Computed values

| Crystal | System | Theory | Remark | Result |
|---|---|---|---|---|
| surface reaction WF6(ads) + Si(CH3)3(ads) → WF5(ads) + SiF(CH3)3(ads) on W(110) | - | harmonic transition-state theory on optB88-vdW//rev-vdW-DF2 | the same calculation in rev-vdW-DF2 missed its lab check on barriers; the path may rise further; a lower path, on which other bonds change too, may exist; only an estimate, as no saddle converged; further bonds break past the saddle | log10 of the backward rate constant in site⁻¹ s⁻¹ at 300 °C and unit coverages -5.9 |
| O split-off from surface-bound RuO(chd) on Ru(10-11), leaving Ru(chd)* and O* | chd: 1,3-cyclohexadiene | harmonic transition-state theory on RPBE//rev-vdW-DF2 | an adsorbate's ring lies on the surface, and has nearly left its metal | log10 of the backward rate constant in site⁻¹ s⁻¹ at 300 °C and unit coverages 9.3 |
| Si2H6(ads) → SiH3SiH2(ads) + H(ads) on Si-terminated CoSi2(111) at a Cp precoverage of 2.7 nm⁻² | in-plane cell area 1.49 nm² | harmonic transition-state theory on RPBE//rev-vdW-DF2 | the layer rearranges into a higher form than its reference, and a lower one may exist; the barrier may be far too high, as the path may not begin at the reactant's lowest pose; the search may have missed a lower arrangement of the layer; DFT didn't follow the whole path | log10 of the backward rate constant in site⁻¹ s⁻¹ at 300 °C and unit coverages 4.2 |
| the reaction Rh(cyclo[CCHCHCHCH])(CO)2* → Rh(CO)2* + cyclo[CCHCHCHCH]* on Rh(100) | - | harmonic transition-state theory on optB88-vdW//rev-vdW-DF2 | the same calculation in rev-vdW-DF2 missed its lab check on barriers | log10 of the backward rate constant in site⁻¹ s⁻¹ at 300 °C and unit coverages 11.5 |
| the reaction SiH3CH3* → SiH2CH3* + H* on Ni/Si-terminated NiSi(111) precovered with 2.6 PF3 per nm² | 1.16 nm² cell | harmonic transition-state theory on RPBE//rev-vdW-DF2 | the layer rearranges into a higher form than its reference, and a lower one may exist | log10 of the backward rate constant in site⁻¹ s⁻¹ at 300 °C and unit coverages -1.6 |
| reaction Al(acac)Cl2* → Al(acac)Cl* + Cl* on Al-terminated NiAl(100) | acac: acetylacetonate | harmonic transition-state theory on optB88-vdW//rev-vdW-DF2 | the same calculation in rev-vdW-DF2 missed its lab check on barriers | log10 of the backward rate constant in site⁻¹ s⁻¹ at 300 °C and unit coverages 9.4; log10 of the reaction probability per incident gas molecule at 300 °C 0.0 |
| the reaction HCHO* → HCO* + H* on Mo(110) precovered with 10.7 O per nm² | 1.12 nm² cell | harmonic transition-state theory on optB88-vdW//rev-vdW-DF2 | the same calculation in rev-vdW-DF2 missed its lab check on clean surfaces' barriers; the layer rearranges into a lower form than its reference; the layer has a lower arrangement that the search missed | log10 of the backward rate constant in site⁻¹ s⁻¹ at 300 °C and unit coverages 4.4 |
| Ru(PF3)2* → Ru(PF3)* + PF3* on Si-precovered (14.4 nm⁻²) Ru/Si-terminated CsCl-type RuSi(110) | in-plane cell area 0.97 nm² | harmonic transition-state theory on RPBE//rev-vdW-DF2 | an adsorbed state may be short-lived; the barrier may be too high, as the path starts above the reactants' lowest state; the surface itself rearranges | log10 of the backward rate constant in site⁻¹ s⁻¹ at 300 °C and unit coverages 0.8 |
| transfer of one hydrogen atom from adsorbed Mo(NH3)(PF3) to the Mo/N-terminated β-Mo2N(001) surface to leave adsorbed Mo(NH2)(PF3) | - | harmonic transition-state theory on RPBE//rev-vdW-DF2 | - | log10 of the backward rate constant in site⁻¹ s⁻¹ at 300 °C and unit coverages -1.5 |
| Ir(cyclo[C(CHCH3)CHCHCHCH])(cod)* dissociation on Ir(211) (yielding Ir(cod)* + cyclo[C(CHCH3)CHCHCHCH]*) | cod: 1,5-cyclooctadiene | harmonic transition-state theory on RPBE//rev-vdW-DF2 | - | log10 of the backward rate constant in site⁻¹ s⁻¹ at 300 °C and unit coverages -5.6 |
| reaction Ti(CH3)2Cp2* + H* → Ti(CH3)Cp2* + CH4* on Si/Ti-terminated Ti5Si3(0001) | - | harmonic transition-state theory on optB88-vdW//rev-vdW-DF2 | the same calculation in rev-vdW-DF2 missed its lab check on barriers; the program warned about an electronic state; an adsorbate's ring lies on the surface, and has nearly left its metal | log10 of the backward rate constant in site⁻¹ s⁻¹ at 300 °C and unit coverages -16.9 |
| elementary step SiH2I2* → SiH2I* + I* on tetragonal WSi2(112) (Si termination) with CH3 pre-adsorbed at 4.8 per nm² | in-plane cell area 1.24 nm² | harmonic transition-state theory on RPBE//rev-vdW-DF2 | the surface itself rearranges; the barrier may be too high, as the path starts above the reactants' lowest state; the layer rearranges into a higher form than its reference, and a lower one may exist | log10 of the backward rate constant in site⁻¹ s⁻¹ at 300 °C and unit coverages 5.8 |
| surface reaction Si2H6_ad → SiH3SiH2_ad + H_ad on Si-terminated MoSi2(112) (tetragonal phase) in the presence of 7.3 coadsorbed O per nm² | in-plane cell area 1.24 nm² | harmonic transition-state theory on RPBE//rev-vdW-DF2 | the surface itself rearranges; the layer rearranges into a lower form than its reference; counts from the reactant's rearranged layer; may include a further rebuilding of the surface; a lower path may have been missed | log10 of the backward rate constant in site⁻¹ s⁻¹ at 300 °C and unit coverages 6.4 |
| the reaction AlH(CH3)2* → Al(CH3)2* + H* on Al-terminated RuAl(100) precovered with 16.7 O per nm² | 1.07 nm² cell | harmonic transition-state theory on RPBE//rev-vdW-DF2 | the surface itself rearranges; the layer rearranges into a lower form than its reference; an adsorbed state may be short-lived; the layer has a lower arrangement that the search missed; only an estimate, as no saddle converged; may be too fast, as any rise to the separated fragments isn't counted | log10 of the backward rate constant in site⁻¹ s⁻¹ at 300 °C and unit coverages -2.8 |
| reaction Si2H6* → 2 SiH3* on Ni-terminated δ-Ni2Si(100) (axes b < a < c) precovered with 13.4 Si per nm² | in-plane cell area 1.05 nm² | harmonic transition-state theory on rev-vdW-DF2 | this method missed its lab check on clean surfaces' barriers; the surface itself rearranges | log10 of the backward rate constant in site⁻¹ s⁻¹ at 300 °C and unit coverages -10.9 |
| the reaction SiHCl3* → SiHCl2* + Cl* on Si-terminated PtSi(011) (axes b < a < c) precovered with 6.3 Cl per nm² | 1.58 nm² cell | harmonic transition-state theory on rev-vdW-DF2 | this method missed its lab check on clean surfaces' barriers; the layer rearranges into a higher form than its reference, and a lower one may exist; the barrier may be too high, as the path starts above the reactants' lowest state; the surface itself rearranges | log10 of the backward rate constant in site⁻¹ s⁻¹ at 300 °C and unit coverages 0.1 |
| the reaction SiH3CH3* → CH3* + SiH3* on Si-terminated IrSi(011) (axes b < a < c) precovered with 8.9 CH3 per nm² | 1.57 nm² cell | harmonic transition-state theory on optB88-vdW//rev-vdW-DF2 | the same calculation in rev-vdW-DF2 missed its lab check on clean surfaces' barriers; the layer has a lower arrangement that the search missed; the barrier may be too high, as the path starts above the reactants' lowest state; counts from the reactant's rearranged layer; the top may be too high, as its layer is in a higher form than the reactant's; the barrier may be too low, as DFT didn't follow the whole path | log10 of the backward rate constant in site⁻¹ s⁻¹ at 300 °C and unit coverages -4.7; log₁₀ of the reaction probability per gas-surface collision at 300 °C, without blocking by the layer -25.5 |
| the reaction Ta(NH)I3* → TaNI3* + H* on N-terminated ε-TaN(10-11) | - | harmonic transition-state theory on optB88-vdW//rev-vdW-DF2 | the same calculation in rev-vdW-DF2 missed its lab check on barriers; further bonds break past the saddle | log10 of the backward rate constant in site⁻¹ s⁻¹ at 300 °C and unit coverages -13.6 |
| decomposition SiI2N(CH3)2* → N(CH3)2* + SiI2* on Si/Ti-terminated C54-structured TiSi2(131) (axes a < b < c) | - | harmonic transition-state theory on RPBE//rev-vdW-DF2 | further bonds break past the saddle | log10 of the backward rate constant in site⁻¹ s⁻¹ at 300 °C and unit coverages 6.6 |
| reaction Si2H6* → 2 SiH3* on Co/Si-terminated CoSi(100) precovered with 2.6 acac per nm² | 1.56 nm² cell, acac: acetylacetonate | harmonic transition-state theory on r2SCAN+rVV10//rev-vdW-DF2 | the same calculation in rev-vdW-DF2 missed its lab check on clean surfaces' barriers; the barrier may be too high, as the path starts above the reactants' lowest state; the slab's lower magnetic state isn't used | log10 of the backward rate constant in site⁻¹ s⁻¹ at 300 °C and unit coverages -0.4; log₁₀ of the reaction probability per gas-surface collision at 300 °C, without blocking by the layer -10.1 |
| breakdown of Pt(CH2)(CH3)(CO)2 already adsorbed on platinum (111) into Pt(CH3)(CO)2* and CH2* | - | harmonic transition-state theory on rev-vdW-DF2 | this method missed its lab check on barriers; a ligand is bound by another atom than usual; the barrier may be far too high, as the path may not begin at the reactant's lowest pose | log10 of the backward rate constant in site⁻¹ s⁻¹ at 300 °C and unit coverages 8.7 |
| dissociation of adsorbed AlH(CH3)2 into adsorbed AlH(CH3) and CH3 on Al-terminated Al3Ti(110) with 15.0 preadsorbed F atoms per nm² | in-plane cell area 1.4 nm² | harmonic transition-state theory on RPBE//rev-vdW-DF2 | the surface itself rearranges; the layer rearranges into a lower form than its reference; the layer has a lower arrangement that the search missed; the barrier may be too high, as the path starts above the reactants' lowest state; the saddle has no imaginary mode on a rigid slab; the layer rearranges into a higher form than its reference, and a lower one may exist; may include a further rebuilding of the surface; the saddle is mainly another motion than the bond's breaking | log10 of the backward rate constant in site⁻¹ s⁻¹ at 300 °C and unit coverages -16.5 |
| the reaction Al(CH3)3I* + ZrI3* → Al(CH3)2I* + Zr(CH3)I3* on Al-terminated D023-ZrAl3(110) | - | harmonic transition-state theory on r2SCAN+rVV10//rev-vdW-DF2 | the same calculation in rev-vdW-DF2 missed its lab check on barriers; the saddle is only one stage's, and another may be higher; the barrier may be too low, as DFT didn't follow the whole path; DFT didn't follow the whole path | log10 of the backward rate constant in site⁻¹ s⁻¹ at 300 °C and unit coverages 3.0 |